Task: estimate the r²SCAN+rVV10 result for Sc2HfZrCo4In2 in Amm2.
Answer: density of states within about 0.4 eV of the Fermi energy 0.943 states/eV per atom

Q: What does PBE give for a neutral Ni vacancy in TiNiCu in I4mm (27-atom cell)?
A: The density of states within about 0.4 eV of the Fermi energy is 0.567 states/eV per atom.

Q: What does LDA give for the neutral silicon vacancy (VSi) (next to 1 Ge and 3 Si) in GeSi4C in P3m1, no. 156 (24-atom cell)?
A: The density of states within about 0.4 eV of the Fermi energy is 0.217 states/eV per atom.

Task: estimate the r²SCAN result for P substituting for O in α-NaFeO2 in R-3m (1 in 14) (remark: not the ground state).
Answer: density of states within about 0.4 eV of the Fermi energy 0.182 states/eV per atom, spin polarization around the Fermi energy -94.72 %, total spin magnetic moment of the cell 30 μB and highest spin magnetic moment among all atomic sites 3.890 μB

Task: estimate the PBE result for Hf2SiGe in Pmmm.
Answer: density of states within about 0.4 eV of the Fermi energy 0.476 states/eV per atom

Task: estimate the GFN1-xTB (tight binding) result for P substituting for Si (next to 3 C) in Si3C in R-3m (16.7% P).
Answer: density of states within about 0.4 eV of the Fermi energy 0.263 states/eV per atom

Q: What does optB86b-vdW give for YGa2 in P6/mmm?
A: The density of states within about 0.4 eV of the Fermi energy is 0.435 states/eV per atom.

Task: estimate the r²SCAN result for NiCoSi4 in P4/mmm, no. 123.
Answer: density of states within about 0.4 eV of the Fermi energy 0.180 states/eV per atom